Calculations on a Sc substitutional on W in hexagonal WC [No. 187] with DFT (r2SCAN) yield a net Bader charge of scandium of 1.60 e, a magnetic moment on the Sc atom of 0 μB, a V<sub>rel</sub> of 3.2 Å3, a closest Sc-C contact of 2.28 angstrom and a closest Sc-W contact of 2.83 angstrom.